When LaScCu2Ga2 (P-3m1, trigonal) (at 3 GPa) is calculated with rMS-RPBEl, the volume is 18.8 Å³ per atom. We ran r2SCAN+SOC on Zr3N (P6322, hexagonal) and found that its volume is 18.3 Å³ per atom.